Calculations on the titanium aluminum carbide Ti₂AlC (space group R3m, #160) with r²SCAN yield a real part of the dielectric function at 633 nm of 5.6 and an absorptive part ε_2 of the complex permittivity for 633 nm light of 16.

With r²SCAN, we obtain for BaScMg₂ intermetallic (space group P4/mmm, #123) an ε_2 at 0.5 eV excluding the intraband (Drude) term of 54, an ε_2 at 0.75 eV excluding the intraband (Drude) term of 46, an ε_2 at 1 eV excluding the intraband (Drude) term of 27, an ε_2 at 1.25 eV excluding the intraband (Drude) term of 20, an ε_2 at 1.5 eV excluding the intraband (Drude) term of 19 and an ε_2 at 2 eV excluding the intraband (Drude) term of 12.

With r²SCAN, we obtain for the chromium nitride CrN (space group Cmcm, #63) a largest magnetic moment from the spin density integrated over an atomic sphere of 2.19 μ_B and an E(best non-AM order) − E(best AM order) of -214 meV per magnetic atom. When CrN (phase not stated) is measured, the ordered moment is 2.4 μB (for Cr, 77 K).

Calculations on the lead bismuth oxide Pb₃Bi₂O₈ (space group C2/m, #12) with r²SCAN yield an electron mass parallel to the b-axis of 0.51 m₀, an effective electron mass at 13° to the [10−1] direction of 0.57 m₀ and an effective electron mass at 26° to the [101] direction of 1.3 m₀.

With HSE06, we obtain for Zn2GeSiP4 (space group I-4) a computed bandgap of 1.9 eV.

With r²SCAN+rVV10, we obtain for CaAg2SiSe4 (space group I222) a shear modulus of 12.4 GPa, an elastic modulus (E) of 34.1 GPa, a Poisson's ratio of 0.37, a crystallographic density D_x of 5.23 g/cm³, a bulk modulus (K) of 41.0 GPa and a universal anisotropy index A^U of 0.95.

With HSE06, we obtain for MgZnTeSe (space group R3m) a computed smallest valence-to-conduction band separation at the same k-point of 2.54 eV, a computed band gap with SOC of 2.25 eV and a computed minimum vertical band gap in the presence of SOC of 2.25 eV.

Calculations on TaNi2P (space group Pnma) with r²SCAN yield an E_f of -0.6 eV/atom.